Ge1 Pt1 Se1 [Pca2₁, no. 29]
functional: DFT-r2SCAN
largest principal effective mass of holes: 0.60 m₀
separation ΔE between the top valence band and the next lower band at the hole band edge: 0.60 eV
minimum CB to CB+1 separation ΔE_min around the CBM: 0.27 eV
closest approach in energy of the top valence band to the next lower band around the VBM: 0.14 eV
average effective mass of the heavier carrier: 0.34 m₀

Cs2Mg4In2P3 [I4/mmm]
functional: r²SCAN+rVV10
formation energy from the elements: -0.61 eV per atom

Na2Be(CN2)2 [Pn-3m]
functional: PBEsol, of the electrons alone, at long wavelengths
refractive index n: 1.644
optical birefringence: 0.000

Ca3 S8 Ta2 [P2₁/c, no. 14]
functional: DFT-r2SCAN
net spin moment: 0.00 μ_B/atom

Hg1 I1 S1 Sc1 [Pmmn, no. 59]
functional: r²SCAN+D4
computed E_g: 0.83 eV

antifluorite Na2S [Fm-3m]
functional: r²SCAN, quasi-harmonic to first order
α_V/3 at 300 K (r2SCAN): 25.4 ppm/°C
mode-averaged Grüneisen parameter at 300 K calculated with the r²SCAN functional: 1.34

Ti₂CH [P3m1, no. 156]
functional: DFT-PBEsol
thermal pressure coefficient at 300 K (PBEsol): 2.63 MPa/K

S4 Sn1 Tl4 [P2₁/c, no. 14]
functional: DFT-HSE06
computed minimum direct band gap: 2.24 eV
lab value: band gap = 2.0 eV

As1 Ba2 Cu1 F2 [P6₃/mmc, no. 194]
functional: DFT-r2SCAN
formation energy from the elements: -2.52 eV per atom

Nb3 S4 [P6₃/m, no. 176]
functional: DFT-r2SCAN
ρ: 4.95 g/cm^3
formation energy with respect to competing phases: -21 meV atom⁻¹
cohesive energy E_c: 5.75 eV per atom
total DOS at the Fermi energy: 0.48 per eV per atom

Cu1 Sb3 Ti5 [P6₃/mcm, no. 193]
functional: DFT-r2SCAN
ρ: 7.05 g/cm^3
formation energy with respect to competing phases: -33 meV atom⁻¹
cohesive energy E_c: 4.43 eV per atom
total DOS at the Fermi energy: 0.53 per eV per atom

Pd3 Tl7 [P6₃mc, no. 186]
functional: a learned potential, quasi-harmonic to first order, on a structure that the potential relaxed and DFT didn't
average linear thermal expansion coefficient at 300 K (machine-learning potential): 23.7 ppm/°C
thermodynamic Grüneisen parameter at 300 K computed with a machine-learned interatomic potential: 2.73
thermal pressure coefficient at 300 K from a machine-learning potential: 5.03 MPa/K
MLIP-predicted coefficient of thermal expansion α_a at 300 K: 34.9 ppm/°C
linear thermal expansivity parallel to b at T = 300 K (machine-learned force field): 34.9 ppm/°C
α_c (300 K, MLIP): 1.2 ppm/°C